Calculated properties

[GGA-PBEsol] AlAsO4 (space group Cmcm), on the lattice of AlPO4: calculated smallest direct gap = 3.068 eV